DFT results

At the HSE06 hybrid DFT level, Ca_Hf-Ca_Hf in monoclinic hafnium dioxide shows a binding energy (positive if they attract) (Ca_Hf(-2) + Ca_Hf(-2) → Ca_Hf–Ca_Hf(-4)) of -0.77 eV. At the r2SCAN meta-GGA level, the tetragonal LaRu2Si2 (103) surface (I4/mmm) (outermost layer Ru, subsurface Si) shows a tensile surface stress averaged over directions of 1.0 N/m. At the r2SCAN with HSE06 band edges level, S_Zn in monoclinic Zn3Se2S (Cc) (Wyck. 4a, frac. coords. 0.02 0.42 0.01, most defect-favoring growth limit) shows a formation energy with Fermi level in mid gap of 2.61 eV. According to r2SCAN with HSE06 band edges, Tb_Cd in tetragonal Cd5OS4 (I-4m2) (at (0, 0, 0.22), Wyckoff 4e, for the growth condition that minimizes the defect's E_f) has a formation energy with Fermi level in mid gap of 0.68 eV. According to r2SCAN meta-GGA, the dilute limit of Si doping in cubic MgAg2In (Fm-3m) (remark: it replaces In) has a heat of solution at saturation of 0.86 eV and a change of volume of -7.7 Å³ per solute atom. At the HSE06 hybrid DFT level, S_i in cubic Cd3BeS4 (P-43m) shows a transition level above valence band (+2/+1) of 0.47 eV, a transition level below conduction band (+2/+1) of 2.29 eV, a transition level above valence band (+1/0) of 0.61 eV, a transition level below conduction band (+1/0) of 2.15 eV, a transition level above valence band (0/-2) of 2.17 eV and a transition level below conduction band (0/-2) of 0.59 eV. According to r2SCAN meta-GGA, the tetragonal Ca7Ni4Sn13 (110) surface (P4/m) (outermost layer Ca3Sn, subsurface Sn and, on the other side, outermost layer Sn, subsurface Ni) has a mean surface energy of 0.80 J/m² and a mean tensile surface stress averaged over directions of 0.7 N/m. At the HSE06 hybrid DFT level, the tetragonal KNaNdNbO5 (100) surface (P4/nmm) (outermost layer 2 O, subsurface KNaNdNbO, from the bulk band edges) (remark: 4f levels left out) shows an electron affinity of 0.16 eV. At the r2SCAN meta-GGA level, the (10-14) face of rhombohedral ZnSnF6 (zinc hexafluorostannate) (R-3) (outermost layer half a layer of F, subsurface half a layer of F and ZnSnF2, from the bulk band edges) shows an electron affinity of 6.01 eV. At the HSE06 hybrid DFT level, Zn interstitial migration in AlAs (aluminium arsenide) (q=+2) shows a migration barrier (in all three dimensions) of 0.60 eV. At the r2SCAN+rVV10 level, the triclinic C12H12BN8Tl (100) surface (P-1) (outermost layer Tl, subsurface H, from the bulk band edges) shows an electron affinity of 1.32 eV. At the PBE0 level, F_O-Mo_In in bixbyite indium sesquioxide (Ia-3) shows a transition level above valence band (+4/+3) of 1.67 eV and a transition level above valence band (+3/+2) of 2.35 eV. At the r2SCAN+rVV10 level, the tetragonal ordered SrTe0.2Se0.8 (110) surface (I4/m) (outermost layer half a layer of SrTe, subsurface SrSe, from the bulk band edges) shows an ionization energy of 5.04 eV. At the r2SCAN with HSE06 band edges level, C on As's site in CuAl3As2Se2 (P-4m2) (in the growth that favours it most) shows a formation energy with Fermi level at valence band top (charge 0) of 2.04 eV and a formation energy with Fermi level at valence band top (charge -1) of 2.18 eV. According to r2SCAN meta-GGA, a random alloy of In2Si0.7Ge1.3O7 (C2/m) has an energy of formation of -2.07 eV/atom. At the r2SCAN with HSE06 band edges level, tetragonal Ca2Ge7O16 (P-4b2) (remark: only lower bounds) shows a p type limit above valence band of 2.19 eV and a n type limit below conduction band of 0.01 eV. According to r2SCAN meta-GGA, V_Sb[0] in tetragonal FeCuSb (P4/nmm) (Sb-rich) (remark: ends as Cu on Sb's site beside a vacancy of Cu) has a unrelaxed formation energy of 2.27 eV and a change of net moment of 0.5 μB. At the r2SCAN+rVV10 with HSE06 band edges level, F_Se in monoclinic RbBSe3 (P21/c) (at (0.04, 0.69, 0.86), Wyckoff 4e, for the growth condition that minimizes the defect's E_f) shows a formation energy with Fermi level in mid gap of 1.23 eV. According to r2SCAN meta-GGA, V_O[0] in rock salt baria (q=0) (remark: this method missed its lab check) has a formation energy (against half a free O2 molecule) of 6.42 eV. At the HSE06 hybrid DFT level, C_N-Li_Al in AlN (aluminium nitride) (remark: C_N–Li_Al(+5) can rearrange into a lower defect; C_N–Li_Al(+5) may not be converged; C_N–Li_Al can rearrange into a lower defect; C_N(+4) may not be converged) shows a binding energy (positive if they attract) (C_N(+4) + Li_Al(+1) → C_N–Li_Al(+5)) of 5.82 eV. At the r2SCAN+rVV10 with HSE06 band edges level, Co_Mg in orthorhombic ordered Mg0.5Zn0.5Se (Pmn21) shows a zero phonon line (hole capture at charge -1) of 2.63 eV, a relaxation energy (hole capture at charge -1) of 0.24 eV, a mean phonon energy (hole capture at charge -1) of 27 meV, a lower bound on the Huang Rhys factor (hole capture at charge -1) of 9.0, a classical barrier to nonradiative capture (hole capture at charge -1) of 5.85 eV and an emission peak if radiative (hole capture at charge -1) of 2.39 eV. According to HSE06 hybrid DFT, P_Si-V_O in tetragonal HfSiO4 (hafnium(IV) silicate) (I41/amd) (remark: shallow levels aren't counted) has a highest stable charge of 3 e and a lowest stable charge of -3 e. According to r2SCAN meta-GGA, the monoclinic Ni5Sb2 (100) surface (C2/m) (outermost layer 2 Ni, subsurface NiSb, NiSb, 2 Ni and 2 Ni and, on the other side, outermost layer NiSb, subsurface NiSb, 2 Ni and 2 Ni) has a mean surface energy of 1.36 J/m² and a mean tensile surface stress averaged over directions of 1.9 N/m. According to r2SCAN+rVV10, monoclinic C12H8Eu2N4O14 (C2/c) has an exfoliation energy of 42.0 meV/Å², an exfoliation energy of 46 meV/atom, an exfoliation energy without relaxing the layer of 52.8 meV/Å² and a layer ionisation energy of 6.47 eV.